PBEsol gives the A step (close-packed, with a square microfacet) on the (111) surface of CoSi2 (fluorite structure, unreconstructed, terrace ending in a whole Si-Co-Si layer, one layer high, from the vicinal (335) surface with terraces 11.9 Å wide, second lowest-energy edge termination in PBEsol at midway chemical potentials, whose least coordinated atom is Si with 5 neighbours, stoichiometric, for the Si atom with 5 neighbours within 2.76 Å) an atomic shift from the bulk-truncated position perpendicular to the vicinal plane (positive toward the vacuum) of -0.08 Å and an average bond length change relative to bulk of -2.2 %. PBEsol predicts that the step along [011] on the Al-terminated (100) surface of RuAl in Pm3̄m, cubic (unreconstructed, one layer high, from the vicinal (2 -1 1) surface with terraces 4.2 Å wide, second lowest-energy edge termination in PBEsol at midway chemical potentials, whose least coordinated atom is Al with 4 neighbours, with 1 more Al atom per period than the crystal and its terraces would have, for the Al atom with 13 neighbours within 3.09 Å) has an atomic shift from the bulk-truncated position perpendicular to the vicinal plane (positive toward the vacuum) of -0.01 Å and an average bond length change relative to bulk of -0.4 %.